Calculated properties

DFT (LDA) predicts that Zr2PdAuGa2 (P-3m1) (2/2 SL) has a formation energy per atom of -0.74 eV/atom.
rVV10 gives ZrTiSSe3 (Cm) a formation energy per atom of -1.27 eV/atom.
MACE-MPA-0 (machine-learned potential) gives Ag2In2SeSTe2 (R3m) (2 + 2 superlattice) a formation energy per atom of -0.28 eV/atom.
DFT (r2SCAN) gives NbZnCd2 (P4/mmm) (remark: doubtful: it includes the strain energy of another functional's geometry) a formation energy per atom of 0.07 eV/atom.
hybrid DFT (HSE06) predicts that TaCo2Al (Fm-3m) has a formation energy per atom of -0.57 eV/atom.
SG4 predicts that PbMgSeTe (P6_3mc) has a formation energy per atom of -0.60 eV/atom.
MS-PBEl gives Nb2Cu (I4/mcm) (remark: doubtful: it includes the strain energy of another functional's geometry) a formation energy per atom of 0.06 eV/atom.
DFT (r2SCAN) gives VWB4 (Pmma) (2 + 2 superlattice) a formation energy per atom of -0.40 eV/atom.
r2SCAN+D3(BJ) gives SiGeSe2S2 (P1) (1/1 SL) a formation energy per atom of -0.52 eV/atom.
PET-OMat-S (machine-learned potential) predicts that LaNiCu2 (R3m) has a formation energy per atom of -0.22 eV/atom.
DFT (r2SCAN) gives CdSiAsP (P-4) (2/2 SL) a formation energy per atom of -0.24 eV/atom.
rev-vdW-DF2 gives LaRhBC (P4/nmm) a formation energy per atom of -0.47 eV/atom.
MACE-MPA-0 (machine-learned potential) predicts that GaBiAl2O6 (R3) (1/1 SL) has a formation energy per atom of -2.32 eV/atom.
DFT (r2SCAN) gives Nb4Co4InGa (P4/m) (1/1 SL) a formation energy per atom of -0.14 eV/atom.
revTPSS gives VCr2 (Fd-3m) a formation energy per atom of 0.07 eV/atom.
hybrid DFT (HSE06) predicts that Hf2ZrScNb4 (Cmm2) (1 + 1 superlattice) has a formation energy per atom of 0.14 eV/atom.